lanthanum tantalate [P2_1/c, No. 14] by HSE -> calculated electronic band gap 5.02 eV
(11-1)-oriented Cu2HgO2 surface [C2/m, No. 12] by r2SCAN+U -> γ_surf 0.38 J m-2
(001)-oriented Ca2CuZnAl2Sb2O12 surface [P4_2/n, No. 86] by r²SCAN -> γ_surf 2.14 J m-2
AgAs6 [R-3] by r²SCAN -> ρ 5.94 g/cm³, decomposition energy ΔEd (compound minus competing phases) 122 meV per atom, atomization energy per atom 2.75 eV/atom, D(EF) 0.54 per eV per atom
Zr4O5N2 [C2/c, No. 15] by r²SCAN -> V/N 12.4 Å3/atom
Co8Pt [I4/mmm, No. 139] by r²SCAN -> calculated electronic band gap 0.00 eV
(101)-oriented HfSn2S4 surface [Pnma, No. 62] by r2SCAN+rVV10 -> ionization potential 5.34 eV
Er3BiMgSe3 [Pm-3m, No. 221] by r2SCAN+rVV10, for the best-conducting or the mean polarisation (remark: above a zero of ε1 at 1.86 eV that is too damped to count) -> lowest plasmon energy (best-conducting or mean polarization) 15.84 eV